{"compound": "gas-phase metathesis of SiH3N(CH3)2 with Zn(C2H5)2 yielding SiH2(CH2CH3)(N(CH3)2) and ZnH(C2H5)", "method": "ωB97M-V//ωB97X-D3(BJ)", "ratio of the Eckart tunneling-corrected to the uncorrected rate constant for the highest TS at 100 °C": 1.1, "ratio of the Eckart tunneling-corrected to the uncorrected rate constant for the highest TS at 200 °C": 1.1, "ratio of the Eckart tunneling-corrected to the uncorrected rate constant for the highest TS at 300 °C": 1, "ratio of the Eckart tunneling-corrected to the uncorrected rate constant for the highest TS at 400 °C": 1}
{"compound": "the gas-phase silylation WF6 + SiH4 → W(SiH3)F5 + HF", "method": "ωB97M-V//ωB97X-D3(BJ)", "ratio of the Eckart tunneling-corrected to the uncorrected rate constant for the highest TS at 100 °C": 1.8, "ratio of the Eckart tunneling-corrected to the uncorrected rate constant for the highest TS at 200 °C": 1.4, "ratio of the Eckart tunneling-corrected to the uncorrected rate constant for the highest TS at 300 °C": 1.3, "ratio of the Eckart tunneling-corrected to the uncorrected rate constant for the highest TS at 400 °C": 1.2}
{"compound": "the gas-phase protolysis NbF5 + HI → NbF4I + HF", "method": "ωB97M-V//ωB97X-D3(BJ)", "ratio of the Eckart tunneling-corrected to the uncorrected rate constant for the highest TS at 100 °C": 1, "ratio of the Eckart tunneling-corrected to the uncorrected rate constant for the highest TS at 200 °C": 1, "ratio of the Eckart tunneling-corrected to the uncorrected rate constant for the highest TS at 300 °C": 1, "ratio of the Eckart tunneling-corrected to the uncorrected rate constant for the highest TS at 400 °C": 1}
{"compound": "abstraction reaction MoBr4 + H → MoBr3 + HBr in the gas phase", "method": "ωB97M-V//ωB97X-D3(BJ)", "ratio of the Eckart tunneling-corrected to the uncorrected rate constant for the highest TS at 100 °C": 1.8, "ratio of the Eckart tunneling-corrected to the uncorrected rate constant for the highest TS at 200 °C": 1.4, "ratio of the Eckart tunneling-corrected to the uncorrected rate constant for the highest TS at 300 °C": 1.3, "ratio of the Eckart tunneling-corrected to the uncorrected rate constant for the highest TS at 400 °C": 1.2}
{"compound": "gas-phase oxidative addition MoHCp(CO)2 + NH3 → MoH2(NH2)Cp(CO)2", "method": "ωB97M-V//ωB97X-D3(BJ)", "ratio of the Eckart tunneling-corrected to the uncorrected rate constant for the highest TS at 100 °C": 2.2, "ratio of the Eckart tunneling-corrected to the uncorrected rate constant for the highest TS at 200 °C": 1.7, "ratio of the Eckart tunneling-corrected to the uncorrected rate constant for the highest TS at 300 °C": 1.4, "ratio of the Eckart tunneling-corrected to the uncorrected rate constant for the highest TS at 400 °C": 1.3}
{"compound": "gas-phase abstraction Ru(EtCp)2 + CH3 → Ru(cyclo[C(CH2CH2)CHCHCHCH])(EtCp) + CH4", "method": "ωB97M-V//ωB97X-D3(BJ)", "ratio of the Eckart tunneling-corrected to the uncorrected rate constant for the highest TS at 100 °C": 13, "ratio of the Eckart tunneling-corrected to the uncorrected rate constant for the highest TS at 200 °C": 4.3, "ratio of the Eckart tunneling-corrected to the uncorrected rate constant for the highest TS at 300 °C": 2.6, "ratio of the Eckart tunneling-corrected to the uncorrected rate constant for the highest TS at 400 °C": 2}
{"compound": "gas-phase abstraction Ru(CH2CHCHCH2)(PhEt) + H → Ru(cyclo[C(CH2CH2)CHCHCHCHCH])(CH2CHCHCH2) + H2", "system": "PhEt: ethylbenzene", "method": "ωB97M-V//ωB97X-D3(BJ)", "ratio of the Eckart tunneling-corrected to the uncorrected rate constant for the highest TS at 100 °C": 3.7, "ratio of the Eckart tunneling-corrected to the uncorrected rate constant for the highest TS at 200 °C": 2.2, "ratio of the Eckart tunneling-corrected to the uncorrected rate constant for the highest TS at 300 °C": 1.7, "ratio of the Eckart tunneling-corrected to the uncorrected rate constant for the highest TS at 400 °C": 1.5}
{"compound": "gas-phase HCl activation by RuCl2(CO)2 through oxidative addition to yield RuHCl3(CO)2", "method": "ωB97M-V//ωB97X-D3(BJ)", "ratio of the Eckart tunneling-corrected to the uncorrected rate constant for the highest TS at 100 °C": 1.1, "ratio of the Eckart tunneling-corrected to the uncorrected rate constant for the highest TS at 200 °C": 1.1, "ratio of the Eckart tunneling-corrected to the uncorrected rate constant for the highest TS at 300 °C": 1, "ratio of the Eckart tunneling-corrected to the uncorrected rate constant for the highest TS at 400 °C": 1}
{"compound": "the gas-phase reaction Hf(N(CH3)2)3Cp + Si(NH2)4 → Hf(NHSi(NH2)3)(N(CH3)2)3 + CpH", "system": "second reactant: a molecular model of an amino group; surface modeled: silicon nitride", "method": "ωB97M-V//ωB97X-D3(BJ)", "remark": "another of the model's groups binds in the highest saddle, which may lie too low", "ratio of the Eckart tunneling-corrected to the uncorrected rate constant for the highest TS at 100 °C": 3.7, "ratio of the Eckart tunneling-corrected to the uncorrected rate constant for the highest TS at 200 °C": 2.2, "ratio of the Eckart tunneling-corrected to the uncorrected rate constant for the highest TS at 300 °C": 1.7, "ratio of the Eckart tunneling-corrected to the uncorrected rate constant for the highest TS at 400 °C": 1.5}
{"compound": "the gas-phase silylation SnCl4 + SiH2Cl2 → Sn(SiHCl2)Cl3 + HCl", "method": "ωB97M-V//ωB97X-D3(BJ)", "ratio of the Eckart tunneling-corrected to the uncorrected rate constant for the highest TS at 100 °C": 4, "ratio of the Eckart tunneling-corrected to the uncorrected rate constant for the highest TS at 200 °C": 2.2, "ratio of the Eckart tunneling-corrected to the uncorrected rate constant for the highest TS at 300 °C": 1.7, "ratio of the Eckart tunneling-corrected to the uncorrected rate constant for the highest TS at 400 °C": 1.4}
{"compound": "gas-phase reaction HfCl4 + Si(OH)(CH3)(OSiH3)2 → Hf(OSi(CH3)(OSiH3)2)Cl3 + HCl", "system": "second reactant: a molecular model of a silanol beside a methyl; surface modeled: a low-k organosilicate", "method": "ωB97M-V//ωB97X-D3(BJ)", "remark": "another of the model's groups binds in the highest saddle, which may lie too low", "ratio of the Eckart tunneling-corrected to the uncorrected rate constant for the highest TS at 100 °C": 1, "ratio of the Eckart tunneling-corrected to the uncorrected rate constant for the highest TS at 200 °C": 1, "ratio of the Eckart tunneling-corrected to the uncorrected rate constant for the highest TS at 300 °C": 1, "ratio of the Eckart tunneling-corrected to the uncorrected rate constant for the highest TS at 400 °C": 1}
{"compound": "metathesis reaction WOF4 + Zn(C2H5)2 → WO(C2H5)F3 + Zn(C2H5)F in the gas phase", "method": "ωB97M-V//ωB97X-D3(BJ) (ωB97X-V for some structures)", "ratio of the Eckart tunneling-corrected to the uncorrected rate constant for the highest TS at 100 °C": 1, "ratio of the Eckart tunneling-corrected to the uncorrected rate constant for the highest TS at 200 °C": 1, "ratio of the Eckart tunneling-corrected to the uncorrected rate constant for the highest TS at 300 °C": 1, "ratio of the Eckart tunneling-corrected to the uncorrected rate constant for the highest TS at 400 °C": 1}